DFT results

At the B3LYP level, ordered Mg0.75Zn0.25O (space group Cmmm) (+2% isotropic strain within the (001) plane) shows a calculated minimum direct band gap of 5.522 eV.
At the r²SCAN level, YAgO2 (space group P63/mmc) shows a calculated minimum direct band gap of 3.223 eV.
According to HSE, magnesium titanium trioxide (space group Pnma) (with the lattice vectors of MgSiO3) has a calculated minimum direct band gap of 4.197 eV. Measurements on unstrained MgTiO3 (geikielite, R-3) find a band gap of 3.7 eV.
At the HSE06+D3 level, GaCl2Br (space group C2/m) (at 4.5 GPa) shows a calculated minimum direct band gap of 5.112 eV.
At the HSE level, GaTaSe4 (space group P2/c) (with the lattice vectors of InTaSe4) shows a calculated minimum direct band gap of 1.154 eV.
According to DSH, AgZn3InS5 (space group P1) has a calculated minimum direct band gap of 2.986 eV.
According to GGA-PBEsol, LiClF2 (space group C2/m) has a calculated minimum direct band gap of 1.898 eV.
According to HSE, Pb3SiO8 (space group Cmmm) (with the lattice vectors of Sn3SiO8) has a calculated minimum direct band gap of 1.712 eV.